RPBE on rescaled PBEsol geometries run on Cu (Fm-3m), bismuth impurity atom on the (111) facet, unreconstructed, with the A step (close-packed, with a square microfacet), on the vicinal (557) surface with terraces 12.4 Å wide, one Bi per 7.6 Å of step (remark: the same calculation in r2SCAN+rVV10 missed its lab check) finished: energetic preference for the best step site over the best terrace site (positive for accumulation at steps) = 0.41 eV, ΔE_step per unit step length (Bi, terrace → step) = -52 meV/Å, base-10 logarithm of the occupation of the most favourable step site relative to the most favourable terrace site (dilute Boltzmann approximation, 25 °C) = 6.9, base-10 logarithm of the occupation of the most favourable step site relative to the most favourable terrace site (dilute Boltzmann approximation, 200 °C) = 4.3, base-10 logarithm of the occupation of the most favourable step site relative to the most favourable terrace site (dilute Boltzmann approximation, 400 °C) = 3.1